Calculated properties

LaPbO<sub>2</sub>Cl(010) (space group P2<sub>1</sub>/m), 8.2-Å-thick slab; SCAN (remark: doubtful: it includes the strain energy of another functional's geometry); γ<sub>surf</sub> 0.6 J/m2
La<sub>5</sub>FeAg<sub>2</sub>(010) (space group Pbam), 12.2-Å-thick slab; HSE06 (remark: doubtful: it includes the strain energy of another functional's geometry); γ<sub>surf</sub> 0.6 J/m2